HSE06 hybrid DFT gives interstitial Si near the interface of SiO2 on Si(001) (model 3) (1.0 Å into the amorphous SiO2 from interface 1, bonded to 3 O at charge +2, bonded to 1 H + 3 Si at charge 0) (remark: one site in one model; the defect moves or rebonds away from this site) a net spin moment (charge state 0) of 0.00 μB, a length of the Si atom's shortest bond, to H (charge state 0) of 1.476 Å and an intrinsic atomic orbital (IAO) charge of the Si atom (charge state 0) of -0.09 e. PBEsol on HSE06 geometries gives Zn on Ge's site in rutile GeO2 in P42/mnm (charge +1, spin 3/2, about C2h symmetry, nucleus: Ge with 6 O at 1.82 to 1.93 Å, 1.93 Å from the atom with the most spin, mean of 2 alike) (remark: another electronic state than HSE06's; not a gapped ground state in this method; the isotropic part lacks core polarization) an isotropic ⁷³Ge hyperfine coupling a of 4.18 MHz and an axial ⁷³Ge hyperfine coupling b (A∥ = a + 2b) of -0.05 MHz. ωB97M-V//ωB97X-D3(BJ) predicts that the gas-phase ion-pair formation e⁻ + LaCp2(SiH3) → LaCp(SiH3)⁺ (rearranged) + Cp⁻ + e⁻ (remark: not checked against measurements) has a thermochemical threshold energy at 0 K of 7.53 eV. optB88-vdW//rev-vdW-DF2 predicts that the reaction ZrCp2Cl2* → Zr(cyclo[CCHCHCHCH])CpCl2* + H* on Si-terminated ZrSi2(021) (axes c < a < b) (remark: the same calculation in rev-vdW-DF2 missed its lab check; the barrier may be far too high, as the path may not begin at the reactant's lowest pose) has an activation barrier from the adsorbed reactant of 1.20 eV and an energy of the transition state relative to the gas-phase reactant of 0.00 eV. RPBE//rev-vdW-DF2 gives the reaction Ir(Me-amd)(CO)2* → Ir(CO)2* + Me-amd* on Ir(111) precovered with 23.0 B per nm² (1.61 nm² cell, Me-amd: N,N'-dimethylacetamidinate) (remark: the layer has a lower arrangement that the search missed; the barrier may be far too high, as the path may not begin at the reactant's lowest pose; the search may have missed a lower arrangement of the layer; DFT didn't follow the whole path; it binds differently on the clean surface) an energy of the transition state less that on the clean surface, both relative to the gas of 0.60 eV. RPBE//rev-vdW-DF2 predicts that the reaction Al(CH3)3* + MoF5* → Al(CH3)3F* + MoF4* on Mo(110) (remark: only an estimate, as no saddle converged; further bonds break past the saddle) has an activation barrier from the separately adsorbed reactants of 0.95 eV. r²SCAN on HSE06 geometries gives substitutional lanthanum on the zirconium site paired with substitutional lanthanum on the zirconium site in HfO4Zr in No. 7 (polar orthorhombic phase, Hf and Zr in alternate (001) planes, charge -1, spin 1/2, about C1 symmetry, nucleus: La with 8 O at 2.30 to 2.85 Å, part of the defect, 2.3 Å from the atom with the most spin) (remark: this charge is never the stable one) a net spin on the atom (in its Voronoi cell) of 0.035 electrons. r²SCAN+rVV10//rev-vdW-DF2 gives the reaction Si2Cl6* → SiCl2SiCl3* + Cl* on Si-terminated NbSi2(10-12) precovered with 7.8 Cl per nm² (1.53 nm² cell) (remark: the same calculation in rev-vdW-DF2 missed its lab check on clean surfaces' barriers; the surface itself rearranges; counts from the reactant's rearranged layer; only an estimate, as no saddle converged; it binds differently on the clean surface) an energy of the transition state less that on the clean surface, both relative to the gas of 2.24 eV. ωB97X-D3(BJ) gives the gas-phase ligand exchange MoOCl4 + GeH4 → MoH(O)Cl3 + GeH3Cl a Mo-Cl distance (reacting bond in the first reactant) of 2.27 Å, a Mo-Cl Mayer bond order (reacting bond in the first reactant) of 1.09, a Hirshfeld charge on the Mo in the first reactant of 0.82 e, a Ge-H distance (reacting bond in the second reactant) of 1.53 Å, a Ge-H Mayer bond order (reacting bond in the second reactant) of 0.96 and a Hirshfeld charge on the Ge in the second reactant of 0.24 e. DD-r²SCAN predicts that substitutional carbon on the oxygen site in HfO2 in No. 29 (on the O site with 4 Hf neighbours at a mean 2.18 Å, net spin 0 μB at charge +6 and 1 μB at charge +5, in a metastable form at charge +5) (remark: it has rearranged away from the named sites; one charge is never the lowest (negative U); an unsure charge correction; a lower structure may be missing; from an extrapolated curve; such barriers missed their lab check, and real ones can be far lower) has a classical capture barrier from the configuration-coordinate curves (electron capture at charge +6) of 0.39 eV. B3LYP-D4/C-PCM gives the aqueous oxidation of the Si-H bond of SiH(CH3)2-H (a cluster model of hydrogen-rich SiC or SiCO) by H2O2 (3 further explicit waters, etchant at 1 mol/L, one-step oxidation) (remark: this method missed its lab check) a Gibbs energy rise at 25 °C (between the two points that set ωB97M-V's barrier) of 146.4 kJ/mol. r2SCAN meta-GGA predicts that an isolated 1.1 nm thick (100) slab of Al2Cu in No. 140 (11 atomic layers, both faces Al-terminated and cut 1.09 Å above the next Al layer, with 3.5 H atoms/nm² adsorbed in an ordered layer on the top face, 300 K, current along [010]) (remark: not checked against measurements; partly reconstructed from the ideal cut) has a ballistic conductance per width of 9.82 G₀/nm, a ballistic conductance per cross-sectional area of 0.693 ×10¹⁵ S/m², a ratio to the bulk's ballistic conductance per area of 0.746, a ratio to the bulk's conductivity (at the same constant relaxation time) of 0.559 and a ratio to the clean film's ballistic conductance (along the same crystal direction) of 0.844.